Simulation summary

crystal & case & method & remark & result \\
\hline
(001)-oriented polar orthorhombic Hf0.5Zr0.5O2 (space group Pca2_1) between short-circuited (110)-oriented molybdenum electrodes & 8 cation planes thick, ordered alloy, bcc Mo strained to fit the film, single domain, polarization counted from cubic fluorite, with Si in place of all the outermost cations at its top interface, at the top electrode & LDA on r²SCAN+rVV10 geometries & the same calculation in r2SCAN+rVV10 missed its lab check; an interface reacted; includes any change in the interface's bonding & change in electron barrier height on polarisation reversal (pointing away from the electrode minus towards it) 0.61 eV \\
(111)-oriented polar orthorhombic Hf0.5Zr0.5O2 (space group Pca2_1) between short-circuited (0001)-oriented ruthenium electrodes & 6 cation planes thick, ordered alloy, hcp Ru strained to fit the film, abrupt single-domain model, polarization counted from cubic fluorite, with Ta in place of all the outermost cations and 1/2 O added for each outermost cation at its top interface, at the bottom electrode & r²SCAN+rVV10 & this method missed its lab check; includes any change in the interface's bonding & change in electron barrier height on polarisation reversal (pointing away from the electrode minus towards it) -0.35 eV; n-type Schottky barrier shift for P away from the electrode relative to P toward it, rescaled to a thick ferroelectric layer -0.33 eV; effective screening length λ_eff -0.046 Å \\